First-principles data

## Ge/In0.375Al0.25Ga0.375P heterostructure, pseudomorphic on GaAs(110)
HSE06 + spin-orbit coupling results
band offset VBM(Ge) − VBM(In0.375Al0.25Ga0.375P): 1.12 eV
calculated bandgap of Ge: 0.711 eV
calculated bandgap of In0.375Al0.25Ga0.375P: 2.18 eV

## CdMgS (Cd fraction 0.3125)/In0.0625Al0.4375Ga0.5As0.8125P0.1875 heterostructure, pseudomorphic on Zn0.125Mg0.875S(110)
HSE06 + spin-orbit coupling results
band offset VBM(Cd0.3125Mg0.6875S) − VBM(In0.0625Al0.4375Ga0.5As0.8125P0.1875): -1.92 eV
calculated bandgap of Cd0.3125Mg0.6875S: 3.51 eV
calculated bandgap of In0.0625Al0.4375Ga0.5As0.8125P0.1875: 1.88 eV

## In0.0625Al0.25Ga0.6875N/GaN on GaN(10−10)
HSE06 + spin-orbit coupling results
remark: this method failed a lab check: barrier for holes
band offset VBM(In0.0625Al0.25Ga0.6875N) − VBM(GaN): -0.143 eV

## SrHfO3/PbZr0.5Hf0.5O3 heterostructure, pseudomorphic on LaInO3(001)
a dielectric-dependent hybrid + spin-orbit coupling results
band offset VBM(SrHfO3) − VBM(PbZr0.5Hf0.5O3): -1.26 eV
calculated bandgap of SrHfO3: 6.39 eV
calculated bandgap of PbZr0.5Hf0.5O3: 3.45 eV

## LaAl0.75Sc0.25O3/AgSbO3 heterostructure, pseudomorphic on LaAl0.75Sc0.25O3(001)
a dielectric-dependent hybrid + spin-orbit coupling results
band offset VBM(LaAl0.75Sc0.25O3) − VBM(AgSbO3): -0.696 eV
calculated bandgap of LaAl0.75Sc0.25O3: 5.93 eV
calculated bandgap of AgSbO3: 1.11 eV

## Ge/In0.5625Al0.4375As0.375P0.625 heterostructure, pseudomorphic on Ge(110)
HSE06 + spin-orbit coupling results
band offset VBM(Ge) − VBM(In0.5625Al0.4375As0.375P0.625): 0.894 eV
calculated bandgap of Ge: 0.716 eV
calculated bandgap of In0.5625Al0.4375As0.375P0.625: 1.73 eV

## PbHfO3/BaZrO3 on PbHfO3(001)
a dielectric-dependent hybrid + spin-orbit coupling results
band offset VBM(PbHfO3) − VBM(BaZrO3): 1.06 eV
calculated bandgap of PbHfO3: 3.48 eV
calculated bandgap of BaZrO3: 5.28 eV

## Ba0.5Pb0.5SnO3/BaSnO3 on SrHfO3(001)
a dielectric-dependent hybrid + spin-orbit coupling results
band offset VBM(Ba0.5Pb0.5SnO3) − VBM(BaSnO3): 0.475 eV
calculated bandgap of Ba0.5Pb0.5SnO3: 3.04 eV
calculated bandgap of BaSnO3: 3.26 eV

## LaScO3/La0.5Bi0.5ScO3 heterostructure, pseudomorphic on LaInO3(001)
a dielectric-dependent hybrid + spin-orbit coupling results
band offset VBM(LaScO3) − VBM(La0.5Bi0.5ScO3): -0.641 eV
calculated bandgap of LaScO3: 6.05 eV
calculated bandgap of La0.5Bi0.5ScO3: 3.86 eV

## β-Al0.75In0.5Ga0.75O3/β-Ga2O3 heterostructure, pseudomorphic on β-Ga2O3(−201)
a dielectric-dependent hybrid + spin-orbit coupling results
remark: this method failed a lab check: barrier for holes
band offset VBM(β-Al0.75In0.5Ga0.75O3) − VBM(β-Ga2O3): 0.261 eV

## BaTiO3/Ba0.5Pb0.5TiO3 on Ba0.5Pb0.5TiO3(001)
a dielectric-dependent hybrid + spin-orbit coupling results
band offset VBM(BaTiO3) − VBM(Ba0.5Pb0.5TiO3): -0.563 eV
calculated bandgap of BaTiO3: 3.20 eV
calculated bandgap of Ba0.5Pb0.5TiO3: 2.67 eV

## YSc0.25In0.75O3/Ba0.5Sr0.5TiO3 on Sr0.5Pb0.5TiO3(001)
a dielectric-dependent hybrid + spin-orbit coupling results
band offset VBM(YSc0.25In0.75O3) − VBM(Ba0.5Sr0.5TiO3): -0.232 eV
calculated bandgap of YSc0.25In0.75O3: 5.51 eV
calculated bandgap of Ba0.5Sr0.5TiO3: 3.29 eV